DFT results

formula, case, theory, remark, result
gaseous La(SH)2, name: bis(sulfanyl)lanthanum, ωB97X-D3(BJ), -, zero-point energy 0.455 eV; lowest harmonic wavenumber 52 cm-1; highest harmonic wavenumber 2740 cm-1
gaseous ZrCl3(acac)⁻, "doublet, anion of: (acetylacetonato)trichlorozirconium", ωB97X-D3(BJ), -, zero-point energy 3.120 eV
gaseous ZrCpMe2, name: (cyclopentadienyl)dimethylzirconium, ωB97X-D3(BJ), -, zero-point energy 4.120 eV
gaseous La(SiH3)3, name: tris(silyl)lanthanum, ωB97X-D3(BJ), -, zero-point energy 1.871 eV
gaseous WCp2H2, name: bis(cyclopentadienyl)dihydridotungsten, ωB97X-D3(BJ), -, zero-point energy 5.112 eV
gaseous FeO2, name: iron dioxide, ωB97X-D3(BJ), a ground state's spin is unsure, zero-point energy 0.141 eV
gaseous Ta(NtBu)(OH)3⁺, "doublet, cation of: (tert-butylimido)trihydroxotantalum", ωB97X-D3(BJ), -, zero-point energy 4.464 eV
gaseous MoF5(NHMe)⁻, "doublet, anion of: pentafluoro(methylamido)molybdenum", ωB97X-D3(BJ), -, zero-point energy 1.772 eV
gaseous MnOCl2⁺, "quintet, rearranged, cation of: dichlorooxomanganese", ωB97X-D3(BJ), -, zero-point energy 0.142 eV
gaseous B(CF3)Cl2⁺, "doublet, cation of: dichloro(trifluoromethyl)borane", ωB97X-D3(BJ), -, zero-point energy 0.561 eV; lowest harmonic wavenumber 17 cm-1; highest harmonic wavenumber 1410 cm-1
gaseous Rh(Me-amd)2⁻, "singlet, anion of: bis(N,N'-dimethylacetamidinato)rhodium", ωB97X-D3(BJ), -, zero-point energy 7.084 eV
gaseous ZrCl3(NEtMe), name: trichloro(ethylmethylamido)zirconium, ωB97X-D3(BJ), -, zero-point energy 3.125 eV
gaseous RhCp(PMe3)⁺, "doublet, cation of: (cyclopentadienyl)(trimethylphosphine)rhodium", ωB97X-D3(BJ), -, zero-point energy 5.461 eV
gaseous MoCl2(OH), name: dichloro(hydroxo)molybdenum, ωB97X-D3(BJ), -, zero-point energy 0.429 eV; lowest harmonic wavenumber 94 cm-1; highest harmonic wavenumber 3833 cm-1
gaseous MoCl5(SMe2), name: pentachloro(dimethyl sulfide)molybdenum, ωB97X-D3(BJ), -, zero-point energy 2.334 eV
gaseous Ag(Me-amd)⁻, "doublet, rearranged, anion of: (N,N'-dimethylacetamidinato)silver", ωB97X-D3(BJ), -, zero-point energy 3.538 eV